DFT results

K3Ta2MoO9 (C2/m); r2SCAN+U; calculated band gap 0.62 eV
Mg5NiPt4 (P4/mmm); r2SCAN; interband ε2 (0.5 eV) 30; interband ε2 (0.75 eV) 24; interband ε2 (1 eV) 28; interband ε2 (1.25 eV) 27; interband ε2 (1.5 eV) 22; interband ε2 (2 eV) 14
Ba2RhC2 (P-3m1); r2SCAN; colour CIELAB (L*) 69; colour CIELAB (a*) -3; colour CIELAB (b*) 1; colour CIELAB (C*) 4
SrAuAl (P63/mmc); r2SCAN; resistivity times mean free path along worst axis 13.8 ×10⁻¹⁶ Ω m²
KMgBO3 (P213); r2SCAN; field gradient Vzz (K) -0.179 ×10²¹ V/m²; field gradient's asymmetry (K) 0.00; quadrupole coupling size (K) 0.261 MHz; highest NQR line (K) 0.131 MHz; field gradient Vzz (Mg) -0.087 ×10²¹ V/m²; field gradient's asymmetry (Mg) 0.00
RbK4Ag3F12 (Im-3); r2SCAN; formation energy -2.14 eV/atom
Cs2TlRhBr6 (Fm-3m); r2SCAN+rVV10 shifted to the HSE06 gap; direct absorption at 589 nm 5.8 per μm; efficiency of an ideal solar cell 0.5 μm thick by direct absorption 21.0 %
Li2Zr(PO4)2 (P-3); r2SCAN shifted to the HSE06 gap; onset of direct absorption at 1 per μm 5.71 eV; calculated onset above band gap 0.06 eV; onset of direct absorption at 10 per μm 5.93 eV; direct absorption at 589 nm 0.00 per μm; efficiency of an ideal solar cell 0.5 μm thick by direct absorption 0.0 %
KFe2PdCl8 (C2/m); HSE06; calculated least direct gap 1.70 eV
BaCa3Zn4 (P4/mmm); r2SCAN; states at the Fermi level per eV per atom of its element (Ba 5d) 1.04; states at the Fermi level per eV per atom of its element (Ca 3d) 0.63; states at the Fermi level per eV per atom of its element (Zn 3d) 0.005
Ca2RhPt3Ga4 (P-4m2); r2SCAN; electrons per atom (filled shells, Ga 4p) 2.3; band centre from the Fermi level (filled shells, Ga 4p) -3.47 eV
tantalum hemicarbide (Ta2C) (Pbcn); r2SCAN; bulk modulus 282 GPa